Relaxed structures from a DFT study of Hf on Si's site near the interface of HfO2 on Si(001)

They can include metastable forms and reference structures, such as a clean host or a free molecule. Learned potentials proposed many of the starting structures, and made any amorphous part.

A periodic cell (H4Hf40O90Si103, charge +1, net moment 1 μB), relaxed in r2SCAN:
237
Lattice="10.8885 0 0 0 10.8885 0 -0.3885 -0.5417 31.6355" pbc="T T T"
Si 7.519 8.074 0.074
O 1.2 4.124 0.21
O 1.01 8.944 0.219
Si 5.407 10.581 0.339
Si 10.839 10.438 0.355
Si 2.385 2.979 0.465
Si 7.454 3.053 0.711
Si 5.79 4.813 0.719
Hf 10.137 7.936 0.726
Si 2.376 8.047 0.725
Si 0.055 5.134 0.76
Si 1.217 1.191 1.63
Si 6.595 1.165 1.803
Si 3.924 9.42 1.809
Si 3.971 3.905 1.925
Si 9.313 3.915 1.892
Si 6.669 6.662 1.863
Si 1.255 6.597 2.2
Si 10.734 2.48 3.122
Si 8.007 10.708 3.141
Si 2.558 10.813 3.139
Si 5.259 8.003 3.184
Si 5.255 2.484 3.268
Si 8.059 5.367 3.267
Si 10.652 8.058 3.318
Si 2.678 5.202 3.378
Si 9.358 1.169 4.518
Si 6.65 3.935 4.547
Si 1.21 9.437 4.544
Si 6.651 9.374 4.519
Si 3.894 1.181 4.626
Si 1.18 3.851 4.571
Si 3.948 6.691 4.642
Si 9.393 6.651 4.682
Si 8.022 2.57 5.898
Si 7.991 8.045 5.944
Si 2.546 8.058 5.936
Si 5.295 10.714 5.931
Si 10.719 10.756 5.927
Si 2.547 2.556 5.971
Si 5.311 5.297 5.954
Si 10.763 5.26 5.961
Si 1.178 1.216 7.313
Si 6.65 1.219 7.279
Si 3.918 3.949 7.309
Si 9.373 3.924 7.289
Si 1.211 6.668 7.308
Si 6.655 6.68 7.306
Si 3.926 9.384 7.3
Si 9.359 9.401 7.303
Si 2.565 -0.132 8.638
Si 8.033 5.322 8.629
Si 8.005 -0.123 8.673
Si 5.293 2.587 8.656
Si 10.728 2.596 8.666
Si 2.575 5.323 8.686
Si 5.277 8.029 8.659
Si 10.721 8.034 8.659
Si 3.898 1.233 10.01
Si 9.37 1.257 10.024
Si 1.192 3.959 10.04
Si 6.666 3.989 9.983
Si 3.944 6.685 10.047
Si 9.367 6.667 10.027
Si 1.216 9.406 9.998
Si 6.615 9.403 10.026
Si -0.118 -0.091 11.347
Si 5.241 -0.115 11.384
Si 2.559 2.596 11.397
Si 8.03 2.669 11.353
Si 5.318 5.315 11.385
Si 10.738 5.335 11.411
Si 7.961 8.008 11.364
Si 2.575 8.07 11.374
Si 6.587 1.358 12.632
Si 9.361 9.421 12.592
Si 3.944 3.962 12.73
Si 1.248 6.703 12.736
Si 1.205 1.252 12.796
Si 9.374 3.992 12.798
Si 6.633 6.659 12.809
Si 3.891 9.417 12.795
Si 7.997 -0.02 13.81
Si 10.702 8.094 13.968
Si 5.284 2.64 14.14
Si 2.656 5.352 14.097
Si 5.234 8.024 14.145
Si 2.556 -0.089 14.201
Si -0.112 2.664 14.167
Si 8.008 5.312 14.21
Si 6.686 9.545 15.16
Si 9.247 1.267 15.293
Si 9.468 6.724 15.415
Si 1.126 9.375 15.444
Si 1.313 4.045 15.516
Si 3.967 1.264 15.571
Si 6.601 3.979 15.614
Si 3.927 6.674 15.636
Si 8.126 8.312 16.449
Si 10.332 10.568 16.571
Si 5.562 -0.043 16.749
Si 0.339 5.828 16.708
Si 1.99 7.57 16.661
Si 7.7 2.253 16.782
Si 2.916 2.934 16.891
Si 5.147 5.175 17.11
O 9.186 9.457 17.215
O 6.657 1.067 17.328
O 6.988 7.626 17.347
O 4.036 3.986 17.585
O 10.57 0.429 18.023
H 8.412 2.796 17.964
O 4.998 9.882 17.969
H 2.171 7.984 18.07
O -0.025 5.407 18.223
O 2.336 2.321 18.289
O 5.72 5.752 18.533
Hf 5.956 8.025 19.021
Hf 9.193 10.269 19.316
O 7.685 9.02 19.403
Hf 0.964 1.426 19.462
O 3.893 7.929 19.571
O 1.653 10.325 19.551
Hf 3.661 10.039 19.712
O 10.553 2.872 19.785
O 8.058 0.947 19.894
O 4.305 1.104 19.927
O 8.569 6.193 19.855
O 5.952 3.049 20.032
Hf 10.098 4.896 19.969
Hf 3.914 3.213 20.173
O 10.086 8.79 20.315
Hf 6.81 4.994 20.437
O 2.46 4.604 20.464
O 8.482 3.814 20.64
O 5.473 9.782 20.625
O 6.497 7.162 20.737
O 10.46 0.42 20.793
Hf 6.22 0.966 20.785
O 4.796 5.103 21.044
O 2.061 2.021 21.062
Hf 3.317 6.663 21.124
Hf 8.358 7.89 21.169
Hf 9.183 2.058 21.383
O 0.331 5.337 21.542
Hf 0.838 9.634 21.48
O 1.503 7.701 21.567
O 2.933 10.125 21.647
O 7.625 9.956 21.88
O 7.287 2.008 22.205
O 4.031 2.933 22.221
Hf 1.642 3.868 22.267
O 4.409 7.717 22.303
O 9.13 6.405 22.429
O 6.893 4.967 22.491
O 5.221 0.53 22.648
O -0.251 2.891 22.554
Hf 3.183 0.949 22.724
Hf 5.679 9.178 22.717
O 3.014 5.487 22.922
O 10.176 8.799 22.867
Hf 0.157 6.835 22.994
Hf 4.991 4.578 23.201
O 7.395 8.018 23.232
O 1.044 -0.175 23.27
O 9.189 0.847 23.434
O 2.017 2.341 23.675
Hf 8.599 9.819 23.713
Hf 7.839 6.049 24.006
Hf 0.188 1.565 24.093
Hf 6.811 1.575 24.136
O 0.854 5.116 24.069
O 1.635 7.814 24.322
O 5.934 3.317 24.446
O 6.68 10.449 24.43
O 3.271 -0.106 24.504
O 5.731 6.06 24.458
O 4.917 8.717 24.679
Hf 2.6 6.074 24.943
O 9.95 6.734 24.856
O 3.685 4.358 25.103
Hf 1.636 9.678 25.217
O 8.555 4.508 25.279
O 0.217 2.956 25.542
O 5.185 1.414 25.667
O 8.836 9.708 25.724
O 0.724 0.506 25.804
O 8.001 1.635 25.825
Hf 10.548 4.917 25.789
O 7.657 7.148 25.79
Hf 4.75 10.373 25.87
Hf 5.661 7.354 25.971
Hf 4.48 3.132 26.404
O 3.67 6.948 26.44
O 1.435 5.769 26.579
Hf 9.393 7.86 26.553
O 0.332 8.816 26.681
O 3.016 9.586 26.763
Hf 7.871 3.381 26.946
O 6.047 4.28 26.997
O 6.166 9.257 27.008
Hf 8.019 -0.05 27.339
O 2.542 2.825 27.321
Hf 0.528 1.958 27.352
O 9.859 3.558 27.424
O 9.921 6.119 27.579
O 4.51 0.357 27.949
O 9.821 0.636 27.855
O 6.086 6.809 27.919
O 7.154 1.783 28.116
Hf 2.462 6.813 28.136
O 8.931 8.987 28.226
O 1.463 0.35 28.489
Hf -0.051 9.829 28.575
O 4.741 2.985 28.719
O 3.77 5.388 28.671
Hf 3.074 10.051 28.769
O 7.93 4.433 28.881
Hf 5.971 5.089 28.985
Hf 6.141 8.502 29.029
O 1.596 8.58 29.009
O 6.887 -0.448 29.149
O 0.603 3.115 29.111
Hf 2.62 3.706 29.144
Hf 10.204 4.778 29.057
O 4.18 8.345 29.059
O 1.285 5.504 29.22
Hf 5.643 1.229 29.277
O 6.799 6.856 30.236
O 10.406 10.328 30.449
O 4.433 -0.131 30.598
O 2.789 2.387 30.689
O 5.187 4.623 30.801
H 7.286 2.19 30.868
O 9.939 5.532 31.138
H 2.557 6.821 31.173
O 6.096 8.875 31.418

A periodic cell (H4Hf40O90Si103, charge +1, net moment 1 μB), relaxed in r2SCAN:
237
Lattice="10.8885 0 0 0 10.8885 0 -0.3885 -0.5417 31.6355" pbc="T T T"
O 1.363 4.266 0.208
Si 7.732 8.013 0.289
O 7.117 9.744 0.366
Si 0.828 10.522 0.457
Si 2.527 3.152 0.57
Si 0.134 5.305 0.61
Si 2.815 8.32 0.571
Si 5.928 4.907 0.727
Si 5.807 10.841 0.697
Si 7.651 3.227 0.792
Hf 9.205 9.968 0.973
Si 1.468 1.44 1.789
Si 1.307 6.975 1.804
Si 9.497 4.125 1.944
Si 4.233 9.562 1.925
Si 4.088 4.157 1.961
Si 6.737 6.718 1.956
Si 6.815 1.492 2.104
Si 10.71 8.45 2.89
Si 2.784 0.063 3.208
Si -0.036 2.683 3.202
Si 2.695 5.604 3.197
Si 8.263 0.069 3.28
Si 8.215 5.535 3.328
Si 5.468 8.166 3.31
Si 5.352 2.79 3.381
Si 1.26 9.595 4.447
Si 1.337 4.149 4.504
Si 9.572 7.01 4.512
Si 6.775 4.178 4.642
Si 4.026 6.879 4.643
Si 6.823 9.601 4.588
Si 4.027 1.406 4.68
Si 9.52 1.424 4.669
Si -0.015 0.032 5.949
Si -0.027 5.542 5.861
Si 8.16 8.241 5.94
Si 2.604 8.254 5.898
Si 5.415 0.021 5.96
Si 2.643 2.802 5.952
Si 8.123 2.789 5.979
Si 5.385 5.51 5.99
Si 1.295 1.427 7.303
Si 6.755 1.4 7.324
Si 4.019 4.13 7.333
Si 9.491 4.19 7.263
Si 1.306 6.853 7.296
Si 6.765 6.893 7.293
Si 3.995 9.575 7.277
Si 9.489 9.582 7.327
Si 2.654 0.054 8.636
Si -0.08 2.794 8.636
Si 8.112 5.512 8.63
Si 5.351 8.211 8.639
Si 8.1 0.032 8.688
Si 5.372 2.747 8.681
Si 2.648 5.489 8.685
Si -0.073 8.191 8.675
Si 3.977 1.386 10.031
Si 9.455 1.432 10.008
Si 1.268 4.115 10.04
Si 6.751 4.151 9.982
Si 4.025 6.845 10.033
Si 9.443 6.829 10.041
Si 1.302 9.572 9.994
Si 6.686 9.558 10.027
Si -0.059 0.055 11.335
Si 5.301 0.015 11.395
Si 2.612 2.732 11.404
Si 8.089 2.802 11.35
Si -0.097 5.461 11.414
Si 5.376 5.45 11.377
Si 8.011 8.144 11.37
Si 2.638 8.206 11.365
Si 6.644 1.481 12.634
Si 9.414 9.558 12.583
Si 4.002 4.087 12.731
Si 1.307 6.824 12.726
Si 1.254 1.376 12.799
Si 9.427 4.105 12.8
Si 6.683 6.775 12.812
Si 3.943 9.532 12.797
Si 8.031 0.084 13.815
Si -0.154 8.193 13.948
Si 5.314 2.731 14.141
Si 2.695 5.453 14.101
Si 5.261 8.113 14.146
Si 2.585 0.007 14.195
Si -0.083 2.76 14.177
Si 8.038 5.398 14.208
Si 6.713 9.629 15.151
Si 9.272 1.356 15.31
Si 9.506 6.802 15.395
Si 1.155 9.455 15.43
Si 1.35 4.128 15.518
Si 3.995 1.334 15.574
Si 6.633 4.047 15.619
Si 3.958 6.757 15.651
Si 8.122 8.349 16.419
Si 10.336 -0.277 16.546
Si 0.365 5.901 16.708
Si 2.011 7.654 16.659
Si 5.57 -0.002 16.757
Si 7.703 2.305 16.802
Si 2.925 2.98 16.901
Si 5.159 5.212 17.104
O 9.188 9.491 17.195
O 6.656 1.117 17.343
O 6.988 7.654 17.319
O 4.045 4.03 17.605
O 10.569 0.435 18.018
H 8.395 2.844 18
O 5.004 9.893 17.966
H 2.171 8.097 18.062
O -0.02 5.438 18.212
O 2.362 2.341 18.312
O 5.749 5.762 18.537
Hf 5.959 7.987 19.013
Hf 9.202 10.211 19.282
Hf 0.964 1.375 19.432
O 7.689 8.968 19.41
O 1.631 10.269 19.53
O 3.878 7.857 19.564
Hf 3.634 9.96 19.68
O 10.55 2.824 19.777
O 8.538 6.144 19.835
O 8.036 0.859 19.868
O 4.262 1.032 19.932
Hf 10.07 4.846 19.915
O 5.916 2.984 20.005
Hf 3.877 3.145 20.129
O 10.084 8.718 20.278
Hf 6.778 4.946 20.407
O 2.41 4.52 20.456
O 8.449 3.752 20.586
O 5.44 9.71 20.615
Hf 6.19 0.892 20.742
O 10.445 0.358 20.771
O 6.478 7.129 20.755
O 4.752 5.03 21.006
O 2.022 1.929 21.061
Hf 3.274 6.573 21.098
Hf 8.354 7.831 21.166
Hf 9.158 2 21.328
O 0.273 5.241 21.517
Hf 0.802 9.539 21.452
O 1.456 7.607 21.577
O 2.893 10.046 21.628
O 7.572 9.839 21.903
O 7.274 1.917 22.145
O 3.986 2.84 22.188
Hf 1.584 3.757 22.239
O 4.349 7.619 22.297
O 9.06 6.295 22.414
O 6.834 4.902 22.455
O 5.208 0.457 22.636
O 10.585 2.774 22.561
Hf 3.169 0.863 22.694
Hf 5.642 9.055 22.704
O 10.083 8.673 22.818
O 2.964 5.366 22.903
Hf 0.08 6.715 22.981
Hf 4.957 4.45 23.171
O 0.962 -0.345 23.287
O 7.34 7.913 23.28
O 9.12 0.726 23.446
O 1.966 2.202 23.651
Hf 8.548 9.695 23.728
O 0.77 4.974 24.026
Hf 7.75 5.946 23.99
Hf 0.14 1.423 24.074
Hf 6.771 1.443 24.052
O 5.971 3.191 24.325
O 1.533 7.66 24.358
O 6.582 10.317 24.442
O 3.211 -0.249 24.481
O 5.621 5.934 24.458
O 4.849 8.561 24.69
O 9.846 6.595 24.837
Hf 2.532 5.885 24.896
O 3.593 4.147 25.089
O 8.462 4.345 25.19
Hf 1.578 9.542 25.19
O 0.18 2.776 25.549
O 5.089 1.324 25.633
Hf 10.421 4.707 25.738
O 8.753 9.52 25.73
O 0.635 0.329 25.811
O 7.928 1.445 25.789
Hf 4.733 10.252 25.826
O 7.532 6.931 25.864
Hf 5.538 7.197 26.009
O 3.542 6.747 26.448
Hf 4.262 2.923 26.462
O 1.323 5.507 26.494
Hf 9.284 7.66 26.555
O 2.987 9.396 26.713
Hf 7.691 3.241 26.837
O 0.209 8.697 26.773
O 5.839 4.121 26.885
O 6.12 9.136 26.985
Hf 7.935 -0.154 27.287
Hf 0.367 1.735 27.377
O 2.381 2.568 27.388
O 9.681 3.27 27.356
O 9.835 5.892 27.491
O 9.749 0.333 27.947
O 4.382 0.249 27.989
Hf 2.194 6.477 28.048
O 5.854 6.693 28.024
O 7.086 1.673 28.059
O 8.819 8.716 28.284
O 1.292 0.06 28.654
O 4.653 2.886 28.737
O 7.744 4.324 28.711
O 3.565 5.175 28.684
Hf -0.172 9.508 28.666
Hf 2.978 9.8 28.662
Hf 5.754 4.859 28.874
O 1.575 8.258 28.903
Hf 9.98 4.521 29.018
Hf 6.267 8.431 29.026
O 0.413 2.837 29.137
O 6.917 10.369 29.112
Hf 2.398 3.497 29.201
O 1.091 5.219 29.154
Hf 5.585 1.109 29.283
O 4.394 8.661 29.477
O 7.003 7.118 30.387
O 2.806 2.312 30.756
O 5.341 4.721 30.798
O 9.782 5.114 30.906
O 10.121 9.891 30.923
O 4.967 0.194 30.978
H 7.466 2.239 30.984
H 3.106 6.999 31.138
O 1.67 9.108 31.472

A periodic cell (H4Hf40O90Si103, charge +2), relaxed in r2SCAN:
237
Lattice="10.8885 0 0 0 10.8885 0 -0.3885 -0.5417 31.6355" pbc="T T T"
O 1.1 4.249 0.196
O 1.349 9.348 0.166
O 6.951 9.839 0.159
Si 10.839 10.217 0.331
Si 2.279 3.098 0.541
Si 5.65 10.845 0.522
Si 5.93 5.046 0.738
Si 2.458 8.262 0.675
Si 7.508 3.215 0.809
Si -0.009 5.298 0.784
Hf 8.403 9.205 1.37
Si 1.109 1.255 1.638
Si 4.06 9.562 1.792
Si 3.97 4.157 1.883
Si 6.94 6.845 1.905
Si 9.334 4.069 2.007
Si 1.173 6.87 2.038
Si 6.63 1.441 2.05
Si 2.59 0.046 3.093
Si 10.775 2.626 3.172
Si 5.388 8.163 3.168
Si 10.588 8.286 3.219
Si 2.621 5.485 3.304
Si 8.075 0.093 3.369
Si 5.198 2.772 3.363
Si 8.083 5.481 3.405
Si 1.204 9.567 4.501
Si 3.863 1.347 4.613
Si 1.223 4.056 4.552
Si 3.987 6.863 4.598
Si 6.676 9.548 4.596
Si 9.445 1.404 4.673
Si 6.646 4.105 4.658
Si 9.439 6.865 4.69
Si 2.567 8.21 5.92
Si 5.277 0.01 5.953
Si 10.783 -0.002 5.981
Si 2.547 2.727 5.984
Si 8.02 2.742 6.004
Si 10.799 5.435 5.97
Si 5.292 5.482 6.005
Si 8.018 8.199 5.998
Si 6.654 1.349 7.323
Si 1.207 1.375 7.343
Si 3.926 4.091 7.327
Si 9.398 4.11 7.319
Si 1.252 6.814 7.312
Si 6.661 6.839 7.339
Si 3.924 9.539 7.304
Si 9.393 9.544 7.337
Si 2.58 0.01 8.671
Si 8.014 -0.002 8.71
Si 5.295 2.721 8.693
Si 10.734 2.737 8.69
Si 2.582 5.448 8.719
Si 8.035 5.471 8.667
Si 5.273 8.177 8.681
Si 10.747 8.161 8.688
Si 3.911 1.358 10.041
Si 9.379 1.383 10.037
Si 6.678 4.111 10.001
Si 1.234 9.531 10.017
Si 6.623 9.52 10.049
Si 1.202 4.078 10.062
Si 3.956 6.806 10.059
Si 9.385 6.795 10.051
Si -0.118 0.019 11.365
Si 5.248 -0.009 11.414
Si 2.559 2.704 11.432
Si 8.032 2.775 11.378
Si 5.321 5.422 11.407
Si 10.738 5.438 11.439
Si 7.963 8.116 11.394
Si 2.578 8.174 11.395
Si 6.594 1.455 12.648
Si 9.371 9.52 12.607
Si 3.956 4.058 12.748
Si 1.263 6.788 12.747
Si 1.204 1.347 12.814
Si 9.38 4.082 12.813
Si 6.641 6.747 12.827
Si 3.897 9.508 12.805
Si 7.999 0.066 13.836
Si 10.701 8.165 13.976
Si 2.661 5.431 14.127
Si 2.553 -0.014 14.21
Si -0.12 2.744 14.193
Si 5.285 2.712 14.162
Si 8.004 5.38 14.231
Si 5.226 8.098 14.162
Si 6.682 9.612 15.154
Si 9.241 1.347 15.323
Si 9.478 6.778 15.415
Si 1.133 9.433 15.438
Si 1.317 4.104 15.529
Si 3.969 1.318 15.572
Si 6.606 4.032 15.629
Si 3.932 6.744 15.662
Si 8.107 8.347 16.437
Si 10.328 -0.279 16.55
Si 0.347 5.883 16.728
Si 1.99 7.64 16.678
Si 5.552 -0.012 16.763
Si 7.681 2.299 16.825
Si 2.914 2.968 16.909
Si 5.145 5.208 17.114
O 9.178 9.491 17.183
O 6.633 1.108 17.343
O 6.967 7.644 17.313
O 4.03 4.027 17.578
O 10.586 0.428 18.012
H 8.375 2.842 18.016
O 4.991 9.879 17.951
H 2.155 8.076 18.081
O -0.007 5.415 18.229
O 2.37 2.312 18.303
O 5.74 5.754 18.539
Hf 5.963 7.98 19.034
Hf 9.227 10.21 19.285
O 7.71 8.967 19.39
Hf 0.987 1.375 19.451
O 1.652 10.265 19.517
O 3.891 7.846 19.557
Hf 3.651 9.957 19.68
O 10.57 2.82 19.774
O 8.557 6.134 19.811
O 8.079 0.872 19.854
O 4.318 1.015 19.929
Hf 10.092 4.838 19.948
O 5.962 2.988 19.976
Hf 3.94 3.127 20.178
O 10.113 8.709 20.258
Hf 6.809 4.929 20.412
O 2.468 4.509 20.467
O 8.485 3.754 20.628
O 5.466 9.673 20.592
Hf 6.241 0.835 20.741
O 6.506 7.117 20.749
O 10.477 0.35 20.769
O 4.798 5.018 21.031
O 2.081 1.928 21.061
Hf 3.312 6.561 21.104
Hf 8.387 7.818 21.138
Hf 9.189 1.987 21.351
Hf 0.841 9.536 21.441
O 0.332 5.243 21.517
O 1.499 7.605 21.552
O 2.929 10.037 21.614
O 7.582 9.889 21.868
O 7.281 1.921 22.13
O 4.076 2.815 22.221
Hf 1.634 3.762 22.25
O 4.384 7.621 22.299
O 9.111 6.305 22.379
O -0.243 2.784 22.542
O 6.878 4.922 22.46
O 5.248 0.412 22.626
Hf 3.208 0.84 22.706
Hf 5.672 9.049 22.709
O 10.133 8.689 22.791
O 3.025 5.366 22.913
Hf 0.135 6.727 22.964
Hf 5.016 4.465 23.201
O 7.4 7.944 23.235
O 1.032 -0.338 23.265
O 9.189 0.746 23.362
O 2.021 2.203 23.651
Hf 8.598 9.729 23.673
Hf 6.771 1.468 24.033
O 0.831 4.987 24.017
Hf 7.795 5.987 23.975
Hf 0.194 1.418 24.051
O 1.615 7.659 24.315
O 6.094 3.259 24.388
O 3.288 -0.287 24.459
O 5.671 5.963 24.474
O 6.651 10.338 24.469
O 4.941 8.556 24.709
O 9.899 6.62 24.797
Hf 2.589 5.903 24.909
O 3.653 4.153 25.083
O 8.521 4.396 25.144
Hf 1.654 9.524 25.191
O 5.085 1.354 25.519
O 0.212 2.797 25.509
O 7.992 1.5 25.709
Hf 10.474 4.743 25.697
O 8.874 9.576 25.658
O 0.725 0.342 25.775
O 7.595 6.98 25.847
Hf 4.821 10.268 25.811
Hf 5.603 7.211 26.059
Hf 4.31 2.932 26.451
O 1.36 5.53 26.501
O 3.583 6.761 26.471
Hf 9.371 7.732 26.508
Hf 7.711 3.282 26.738
O 0.351 8.618 26.696
O 3.093 9.4 26.708
O 5.863 4.174 26.885
O 6.204 9.155 27.023
Hf 8.007 -0.12 27.234
Hf 0.453 1.78 27.316
O 9.704 3.359 27.295
O 2.436 2.666 27.364
O 9.859 5.933 27.47
O 9.815 0.452 27.823
O 4.467 0.344 27.883
O 7.108 1.723 27.954
Hf 2.191 6.564 28.055
O 5.915 6.742 28.09
O 8.867 8.85 28.157
O 1.443 0.17 28.5
Hf -0.07 9.671 28.598
Hf 3.114 9.858 28.644
O 7.791 4.333 28.723
O 3.556 5.269 28.736
O 4.684 2.954 28.774
Hf 9.953 4.552 28.924
Hf 5.777 4.89 28.862
O 1.686 8.384 28.935
O 6.986 -0.431 29.085
O 0.408 2.929 29.067
Hf 6.472 8.487 29.077
Hf 5.644 1.162 29.224
Hf 2.388 3.592 29.176
O 1.044 5.32 29.187
O 4.569 8.745 29.464
O 7.67 7.057 30.082
O 10.2 10.084 30.417
O 2.655 2.421 30.752
O 5.438 4.89 30.806
O 4.799 0.287 30.858
H 7.356 2.266 30.995
O 9.614 5.415 31.031
H 2.653 6.965 31.166
Si 8.631 6.794 31.319

A periodic cell (H4Hf40O90Si103, charge +2), relaxed in r2SCAN:
237
Lattice="10.8885 0 0 0 10.8885 0 -0.3885 -0.5417 31.6355" pbc="T T T"
O 1.18 9.422 0.052
O 1.072 4.188 0.187
O 9.62 10.451 0.236
Si 5.405 10.75 0.344
Si 2.361 8.317 0.548
Si 2.3 3.103 0.555
Si 7.451 3.196 0.75
Si 5.877 5.039 0.721
Si 10.86 5.244 0.783
Hf 8.221 9.335 1.061
Si 0.128 10.223 1.054
Si 1.227 1.318 1.828
Si 3.947 9.543 1.78
Si 6.512 1.368 1.86
Si 3.949 4.168 1.886
Si 6.891 6.84 1.861
Si 1.207 6.854 1.94
Si 9.292 4.031 1.979
Si 10.73 8.439 2.986
Si 5.337 8.162 3.134
Si 7.964 0.007 3.202
Si 2.672 0.072 3.212
Si 10.73 2.65 3.224
Si 5.213 2.742 3.267
Si 2.613 5.512 3.257
Si 8.073 5.504 3.349
Si 1.203 4.112 4.538
Si 9.431 6.999 4.517
Si 1.237 9.591 4.524
Si 9.347 1.338 4.579
Si 6.646 4.1 4.595
Si 3.967 6.866 4.585
Si 6.592 9.579 4.56
Si 3.924 1.41 4.66
Si 10.738 0.012 5.922
Si 8.011 2.733 5.934
Si 5.294 5.473 5.946
Si 10.773 5.556 5.865
Si 2.572 8.218 5.911
Si 8.005 8.25 5.902
Si 5.282 0.03 5.97
Si 2.535 2.777 5.956
Si 9.389 4.159 7.217
Si 1.183 1.398 7.286
Si 6.667 1.376 7.32
Si 3.926 4.118 7.314
Si 1.242 6.837 7.297
Si 6.674 6.855 7.264
Si 3.914 9.562 7.296
Si 9.376 9.556 7.302
Si 2.556 0.038 8.63
Si 10.729 2.79 8.613
Si 8.037 5.489 8.603
Si 5.29 8.193 8.628
Si 8.025 0.021 8.682
Si 5.295 2.742 8.664
Si 2.581 5.476 8.684
Si 10.737 8.184 8.65
Si 3.907 1.373 10.01
Si 9.392 1.422 9.994
Si 1.204 4.098 10.026
Si 6.686 4.138 9.968
Si 3.968 6.832 10.026
Si 9.383 6.806 10.015
Si 6.632 9.537 10.018
Si 1.226 9.555 9.99
Si -0.11 0.055 11.329
Si 8.042 2.8 11.337
Si 5.252 0.008 11.373
Si 2.562 2.726 11.391
Si 5.331 5.447 11.37
Si 10.746 5.456 11.398
Si 7.972 8.132 11.356
Si 2.589 8.201 11.355
Si 6.608 1.47 12.617
Si 9.379 9.546 12.573
Si 3.965 4.077 12.718
Si 1.274 6.811 12.715
Si 1.219 1.37 12.791
Si 9.394 4.1 12.788
Si 6.652 6.769 12.802
Si 3.91 9.527 12.783
Si 8.011 0.087 13.802
Si -0.171 8.19 13.937
Si 5.295 2.73 14.125
Si 2.678 5.452 14.093
Si 5.244 8.119 14.136
Si 2.569 0.01 14.183
Si -0.101 2.765 14.17
Si 8.022 5.403 14.198
Si 6.711 9.625 15.141
Si 9.263 1.355 15.3
Si 9.505 6.796 15.391
Si 1.152 9.45 15.411
Si 1.349 4.123 15.517
Si 3.994 1.33 15.563
Si 6.626 4.045 15.6
Si 3.956 6.756 15.643
Si 8.144 8.363 16.408
Si 10.356 -0.265 16.532
Si 5.584 0.003 16.746
Si 0.376 5.902 16.702
Si 2.016 7.658 16.653
Si 7.703 2.312 16.791
Si 2.951 2.988 16.894
Si 5.182 5.221 17.098
O 9.209 9.506 17.187
O 6.656 1.128 17.344
O 7.017 7.67 17.318
O 4.072 4.037 17.605
O 10.629 0.434 18.007
H 8.399 2.862 17.983
O 5.041 9.897 17.964
H 2.185 8.1 18.057
O 0.021 5.442 18.215
O 2.417 2.344 18.313
O 5.794 5.764 18.53
Hf 6.02 8 19.02
Hf 9.275 10.205 19.279
Hf 1.03 1.375 19.427
O 7.765 8.963 19.413
O 1.703 10.273 19.527
O 3.944 7.865 19.574
Hf 3.707 9.967 19.676
O 10.625 2.83 19.781
O 8.609 6.148 19.84
O 8.12 0.862 19.859
O 4.33 1.042 19.944
Hf 10.147 4.854 19.929
O 5.991 2.991 19.985
Hf 3.952 3.156 20.117
O 10.161 8.718 20.286
Hf 6.851 4.953 20.385
O 2.498 4.538 20.467
O 8.524 3.76 20.585
O 5.526 9.719 20.606
Hf 6.27 0.91 20.718
O 10.525 0.36 20.774
O 6.549 7.133 20.756
O 4.839 5.037 21.015
O 2.109 1.951 21.052
Hf 3.369 6.584 21.111
Hf 8.428 7.828 21.161
Hf 9.245 2.008 21.319
Hf 0.889 9.546 21.442
O 0.361 5.244 21.533
O 1.544 7.613 21.574
O 2.979 10.053 21.619
O 7.669 9.829 21.91
O 7.361 1.927 22.126
O 4.098 2.845 22.188
Hf 1.679 3.766 22.24
O 4.434 7.64 22.317
O 6.922 4.928 22.443
O 9.161 6.31 22.424
O 5.32 0.463 22.62
O -0.208 2.775 22.561
Hf 3.275 0.878 22.666
Hf 5.733 9.068 22.709
O 10.195 8.689 22.837
O 3.07 5.368 22.92
Hf 0.187 6.733 22.981
Hf 5.061 4.456 23.177
O 1.085 -0.332 23.277
O 7.43 7.914 23.295
O 9.214 0.73 23.447
O 2.072 2.204 23.647
Hf 8.647 9.7 23.726
Hf 6.851 1.45 24.024
O 0.883 4.989 24.041
Hf 7.83 5.948 23.973
Hf 0.244 1.419 24.058
O 6.152 3.238 24.338
O 1.683 7.664 24.342
O 3.378 -0.267 24.431
O 5.705 5.943 24.482
O 6.683 10.321 24.453
O 4.972 8.556 24.732
O 9.964 6.62 24.849
Hf 2.644 5.898 24.914
O 3.704 4.143 25.099
Hf 1.772 9.56 25.138
O 8.589 4.366 25.179
O 5.149 1.356 25.536
O 0.278 2.778 25.536
Hf 10.547 4.727 25.724
O 8.852 9.515 25.744
O 0.777 0.32 25.8
O 8.008 1.437 25.785
Hf 4.88 10.267 25.834
O 7.63 6.901 25.879
Hf 5.639 7.205 26.055
Hf 4.348 2.911 26.456
O 1.432 5.536 26.534
O 3.64 6.775 26.476
Hf 9.343 7.652 26.533
O 0.379 8.647 26.668
O 3.124 9.486 26.738
Hf 7.786 3.233 26.768
O 5.933 4.092 26.906
O 6.264 9.124 27.061
Hf 8.058 -0.167 27.325
Hf 0.493 1.746 27.345
O 9.776 3.317 27.328
O 2.487 2.602 27.392
O 9.921 5.898 27.501
O 4.582 0.323 27.883
O 9.881 0.382 27.91
O 7.203 1.679 28.054
Hf 2.324 6.544 28.084
O 5.987 6.684 28.067
O 9.057 8.768 28.28
Hf 0.089 9.511 28.405
O 1.469 0.126 28.585
O 7.867 4.293 28.735
O 3.645 5.196 28.691
Hf 3.216 9.923 28.735
O 4.748 2.898 28.815
Hf 5.867 4.856 28.872
O 1.737 8.369 28.929
Hf 10.034 4.517 28.956
O 0.473 2.895 29.093
O 7.004 10.372 29.146
Hf 2.454 3.555 29.189
O 1.133 5.293 29.206
Hf 6.384 8.411 29.155
Hf 5.711 1.148 29.261
O 4.447 8.476 29.326
O 7.574 6.945 30.118
O 4.461 0.03 30.586
O 2.686 2.394 30.777
O 5.406 4.889 30.786
H 7.292 2.318 30.904
O 9.576 5.34 31.027
H 2.594 7.146 30.996
Si 8.546 6.681 31.357
O 6.235 9.135 31.5
